## C2GaSiZr4 [P-6m2, #187]
HSE03 results
D(E) averaged from about 0.2 eV below to about 0.2 eV above EF: 0.305 states/eV per atom

## Al3In4P7 [R3m, #160]
GGA-PBEsol results
computed energy band gap: 1.2 eV

## Ag2Ca2F2SeTe [P4mm, #99]
SevenNet-0 (machine-learned potential) results
V/N: 20 Å³ per atom

## Ti3Cu2 [I4/mmm]
PET-OMAD-S (machine-learned potential) results
lowest Γ-point phonon frequency excluding acoustic modes (imaginary reported as negative): 148.4 cm-1

## La2PtPb3 [Imm2]
DFT-LDA results
D(E) averaged from about 0.2 eV below to about 0.2 eV above EF: 0.628 states/eV per atom

## KNa2O3PS [Cm, #8], (001) plane strained biaxially by -1%
GGA-PBEsol results
remark: without LO-TO splitting
maximum zone-center phonon frequency (no LO-TO splitting): 1030 cm-1

## C5H3ClN2O2 [P1], at 4 GPa
HSE06+D3(BJ) results
computed energy band gap: 3.4 eV

## Ga2InP3 [Cmc21, #36], (100) plane strained biaxially by -1.2%
HSE results
computed energy band gap: 2.0 eV